MoSe2/Bi2Te3 vdW heterojunction by HSE06 with r2SCAN's spin-orbit shift -> calculated band gap Eg of MoSe2 1.79 eV
CdCl2/Bi2Te2S vdW heterojunction by HSE06 with r2SCAN's spin-orbit shift -> calculated band gap Eg of CdCl2 5.39 eV
GeH/Bi2Te3 vdW heterojunction by HSE06 with r2SCAN's spin-orbit shift -> calculated band gap Eg of GeH 1.95 eV
MoTe2/Bi2Te2Se vdW heterojunction by HSE06 with r2SCAN's spin-orbit shift (remark: unreliable, as it has next to no gap) -> calculated band gap Eg of MoTe2 1.37 eV
MgCl2 on Bi2Te2Se by HSE06 with r2SCAN's spin-orbit shift -> calculated band gap Eg of MgCl2 7.44 eV
SnS2/GeBi2Te4 vdW heterojunction by HSE06 with r2SCAN's spin-orbit shift -> calculated band gap Eg of SnS2 2.46 eV
MoSSe/Bi2Te3 vdW heterojunction by HSE06 with r2SCAN's spin-orbit shift -> calculated band gap Eg of MoSSe 1.94 eV
MgAl2S4 on GeBi2Te4 by HSE06 with r2SCAN's spin-orbit shift -> calculated band gap Eg of MgAl2S4 3.02 eV
GaS/Bi2Te2Se vdW heterojunction by HSE06 with r2SCAN's spin-orbit shift -> calculated band gap Eg of GaS 3.30 eV